DFT results

According to r2SCAN, a neutral Ta vacancy (14-fold site) in Ta3Nb4Fe (P4/mmm) (32-atom cell, from the pure elements) has a formation enthalpy of 2.9 eV. At the r2SCAN level, ordered Ga$_{0.75}$Al$_{0.25}$N(11$\bar{2}$0) (R3m) (7.9 Å film) shows an ionization potential of 5.8 eV. According to vdW-DF2, Fe$_2$PtNi(100) (I$\bar{4}$m2) (7.3 Å film) has a calculated VBM–CBM gap of 0.0 eV. At the r2SCAN+rVV10 level, the point defect Pt$_\text{Ag}$ (next to 3 Te) in ordered RbAgSe$_{0.5}$Te$_{0.5}$ (P$\bar{6}$m2) (1 in 8) (remark: doubtful: the moment doesn't fit the electron count, so bands are partly filled on this k-mesh) shows a net μ$_{spin}$ per cell of 0.556 Bohr magnetons and a maximum atom-resolved spin moment of 0.179 Bohr magnetons. At the r2SCAN+SOC level, the neutral point defect V$_\text{Cu}$ in TiCuSb (I4/mmm) (30-atom cell) shows a density of states N(E) averaged over approximately E$_F$ ± 0.4 eV of 0.591 states/eV per atom. According to HISS, a thin film exposing the (001) face of VSiO$_3$ (about 10 Å thick (on the ordered crystal's own axes)) (remark: not the ground state) has a total magnetic moment per atom of 0.5 μ_B/atom. At the SevenNet-0 (machine-learned potential) level, potassium hexafluoroiridate(V) (KIrF$_6$) (R$\bar{3}$m) (remark: without LO-TO splitting) shows a highest-frequency Γ mode without LO–TO splitting of 608 1/cm. At the PBEsol level, La substituting for Ba in Ba4Ca5 (I4/mmm) (1 in 12) shows a substitution energy E$_{sub}$ of 0.5 eV. According to r2SCAN, NiAlS$_2$ (I$\bar{4}$2d) has a density of states N(E) averaged over approximately E$_F$ ± 0.2 eV of 0.462 states/eV per atom, a spin polarization near E$_F$ of -99.97 % and a maximum atom-resolved spin moment of 0.833 Bohr magnetons. According to AM05, the point defect W$_\text{Ta}$ in Ta$_2$CoAl$_3$ (R$\bar{3}$m) (1 in 8) has a substitution energy E$_{sub}$ of 0.4 eV. At the WC level, Pt$_4$Pd$_4$Zn(110) (I4/mmm) (5.8 Å film) (remark: doubtful: it includes the strain energy of another functional's geometry) shows a surface energy σ of 1.9 J m-2. At the r2SCAN level, KBiO$_2$(100) (C2/c) (15.9 Å film) shows an electron affinity χ of 3.2 eV. According to PET-OMat-S (machine-learned potential), the (111) surface of Rh3Ni (Pm-3m) (4.3 Å film) has a surface energy σ of 1.9 J m-2. According to PBEsol, ordered Zr$_{0.5}$Ti$_{0.5}$Mn$_2$(10$\bar{1}$0) (P$\bar{3}$m1) (12.4 Å film) (remark: doubtful: the cells may be in different spin or electronic states, so their differences needn't come from the stated change) has a mean nearest-neighbour (NN) spacing of 2.417 Å and a shortest interatomic distance of 2.133 Å. At the r2SCAN level, Pt2AuTe3 (P-3m1) shows an a-axis length of 7.926 Å, a cell length c of 5.228 Å, a crystallographic density D$_x$ of 11.32 g cm⁻³, a mean nearest-neighbour (NN) spacing of 2.661 Å and a shortest interatomic distance of 2.608 Å. According to r2SCAN, a neutral La interstitial in CaLa2Zn (P4/mmm) (32-atom cell, from the pure elements) (remark: doubtful) has a formation enthalpy of 1.3 eV. According to PET-OMat-S (machine-learned potential), CdPbS$_2$ (C2/m) has a ΔH$_f$ of -0.5 eV per atom. At the LAK level, Ti$_3$Fe$_2$Al (P4/mmm) (remark: doubtful: a missing or small moment may come from starting with too little spin, or none) shows a density of states N(E) averaged over approximately E$_F$ ± 0.4 eV of 0.653 states/eV per atom. At the r2SCAN level, the (101) surface of Fe5Al4Si (P4/mmm) (8.3 Å film) (remark: doubtful) shows an electron work function of 4.0 eV. At the PBEsol level, RhPd$_5$(110) (P4/mmm) (7.7 Å film) shows a surface energy σ of 2.1 J m-2. According to PET-OMat-S (machine-learned potential), FeCoPt$_2$ (Pmmm) has a lowest zone-center optical phonon frequency (negative if imaginary) of 96.08 1/cm. At the PBEsol level, MnCo$_4$Pd(110) (P2/m) (4.4 Å film) shows a mean nearest-neighbour (NN) spacing of 2.403 Å, a geometric slab thickness excluding atomic radii of 2.978 Å and a shortest interatomic distance of 2.338 Å. According to SG4, ordered In$_{0.5}$Al$_{0.5}$Se(100) (I4/mcm) (8.1 Å film) (remark: doubtful) has a density of states N(E) averaged over approximately E$_F$ ± 0.2 eV of 0.165 states/eV per atom. According to PBEsol, BaMgAuGa$_2$(010) (Imm2) (11.4 Å film) has an electron work function of 3.4 eV. According to r2SCAN, Cr$_2$Pt$_6$B (Fm$\bar{3}$m) has a ΔH$_f$ of -0.3 eV per atom. According to r2SCAN+D3(BJ), Nb$_3$PdS$_6$ (R$\bar{3}$) has a density of states N(E) averaged over approximately E$_F$ ± 0.2 eV of 0.689 states/eV per atom. At the LDA level, RuAsTe(001) (P2$_1$/c) (5.9 Å film) (remark: doubtful: it includes the strain energy of another functional's geometry) shows a surface energy σ of 1.2 J m-2. At the N12 level, the neutral point defect P$_\text{Pd}$ (11-fold site) in ScPd$_7$P$_2$ (I4/mmm) (30-atom cell) shows a density of states N(E) averaged over approximately E$_F$ ± 0.4 eV of 0.436 states/eV per atom. At the r2SCAN level, In2Ga3P3As2 (R3m) shows an a-axis length of 4.039 Å and a cell length c of 49.75 Å. At the r2SCAN-L level, an ultrathin sheet of ordered GaTe$_{0.375}$Se$_{0.625}$ (Cm) (2 layers) shows a calculated minimum direct band gap of 1.455 eV. According to AM05, Pd substituting for Co in MgY2CoC (P4/mmm) (1 in 6) has a density of states N(E) averaged over approximately E$_F$ ± 0.4 eV of 0.645 states/eV per atom. At the vdW-DF3-opt2 level, the neutral point defect V$_\text{Mg}$ (site 2 of 2) in Mg$_2$YSi$_2$ (P4/mmm) (30-atom cell, from the pure elements) (remark: doubtful: it includes the strain energy of another functional's geometry) shows a formation enthalpy of 0.7 eV.